Calculated properties

At the r2SCAN level, Ag5GaAl (Cmcm) shows a nearest neighbours (Ag–Ga) of 2.50 Å and a nearest neighbours (Ag–Al) of 2.68 Å.

At the r²SCAN+rVV10 level, Zn4MnTe5 (P3m1) shows a mean Bader charge (Zn) of 0.60 e, a mean Bader charge (Mn) of 0.96 e and a mean Bader charge (Te) of -0.67 e.

According to r2SCAN, Zr6NbIn5 (Cmmm) has a resistivity times mean free path along worst axis of 32.3 ×10⁻¹⁶ Ω m².

According to r2SCAN, LaAu2O4 (C2/c) has a bulk over shear modulus of 3.50, a longitudinal sound speed of 4.43 km/s, a transverse sound speed of 2.02 km/s, a mean sound speed of 2.27 km/s, a Debye temperature of 280 K and a minimum lattice thermal conductivity of 0.81 W/(m K).

According to r2SCAN, Sn4OSe3 (Pmn21) has a r2SCAN gap without the coupling of 0.65 eV.

According to r2SCAN, Sc2W3Si4 (P21/c) has a plasma frequency of 1.76 eV, a rms Fermi velocity of 2.61 ×10⁵ m/s, a resistivity times mean free path of 45.1 ×10⁻¹⁶ Ω m², a lowest plasma frequency of 1.64 eV, a highest plasma frequency of 1.91 eV and a resistivity times mean free path along best axis of 39.6 ×10⁻¹⁶ Ω m².

According to r2SCAN, Ba6Pt2Se (R3) has a theoretical band gap of 0.00 eV.

At the r2SCAN level, Ti2PdC (R-3m) shows a formation energy of -0.77 eV/atom.